formula, case, theory, remark, ground-state QTAIM charge of O [e], "Q_Bader of O (final state, incl. core-hole charge) [e]"
"hydroxylated monoclinic ZrO2(-111), with 4.5 bridging OH per nm²", "surface O atom (bonded to H and Zr, and to Hf of the adsorbate; 0.3 Å above the adsorbate-free surface's top heavy atom) beside intact adsorbed Hf(NEtMe)4, coverage 0.75 per nm²", r2SCAN on r2SCAN+rVV10 geometries, "at best metastable, as a reacted form is lower; a bond of the surface opens", -1.29, -0.85